DFT results

When an ordered monolayer of the alcohol C18H38O (R-OH → RO* + H*, R = octadecyl, H* on a surface anion) on bare rutile SnO2(110) is calculated with BEEF-vdW on rev-vdW-DF2 geometries (remark: not checked against measurements; sensitive to the slab's thickness; a small difference, which magnifies errors; at one density or more, protons moved, so the layer isn't quite the equation's product), the ΔE_rxn per additional molecule for a coverage change from 3.11 to 4.66 nm⁻² (exothermic if negative) is -1.5 eV.